crystal	space group	case	method	result
VB2O4	Pbcn	-	r2SCAN+U	volume per atom 10 A^3/atom
CrF2	P42/mnm	(110) surface	r2SCAN	surface energy γ 0.2 J m-2
NiHfO3	R-3	-	r2SCAN+U	wavenumber of the most intense infrared absorption band 306 1/cm; integrated intensity of the strongest infrared band 1461 km/mol per formula unit; total integrated infrared absorption intensity per unit volume 73.11 km/mol per Å³; strength of the most intense infrared absorption line normalised to the summed strength of all lines 35 %; frequency of the highest optical mode at q = 0 neglecting LO–TO splitting 679 1/cm
Fe3Rh2	R-3m	-	r2SCAN	shear modulus G 93 GPa; elastic modulus 241 GPa